Q: What does RPBE give for aluminium arsenide (F-43m, No. 216) (under uniaxial tension along [210], all other stress components relaxed) (remark: the same calculation in r2SCAN missed its lab check)?
A: The ideal tensile strength (first peak of the true stress) is 14.3 GPa.

Task: estimate the PBEsol on HSE06 geometries result for palladium substituting for zirconium in m-zirconium(IV) oxide (charge +2, spin 1, about C1 symmetry, nucleus: O with 3 Zr at 2.17 to 2.25 Å, 2.61 Å from the atom with the most spin) (remark: a lower, rearranged state exists).
Answer: isotropic ¹⁷O hyperfine coupling a -11.9 MHz, axial ¹⁷O hyperfine coupling b (A∥ = a + 2b) -43.3 MHz, quadrupole coupling eQVzz/h of ¹⁷O -8.36 MHz and net spin on the atom (in its Voronoi cell) 0.573 electrons

Q: What does PBEsol at r2SCAN's lattice give for a pair made of a hydrogen interstitial and fluorine substituting for oxygen in α-tin(II) oxide (charge 0, C2 but nearly C2v symmetry, local vibrational mode: the highest of 3)?
A: The harmonic wavenumber is 1375 cm-1.

Task: estimate the HSE06 ΔSCF on r2SCAN+rVV10 geometries result for a C atom (in C2H6AlO; bonded to 3 H and C) of the adsorbed product of the step O-AlEt2* + H2O → O-AlEt(OH)* + C2H6 (earlier: AlEt3 monomer binds at O-H and loses Et as C2H6) on hydroxylated (0001) surface of hexagonal La2O3 with 10.0 OH groups per nm² (areal coverage of 0.83 per square nanometer) (remark: not checked against measurements; one of several forms of this termination; the surface is metastable, as it has a lower form; the product may have lower forms; a little less sure, as it converged slowly).
Answer: core-level C 1s binding-energy shift (relative to C bonded to 3 H and C in gaseous AlEt3) -1.26 eV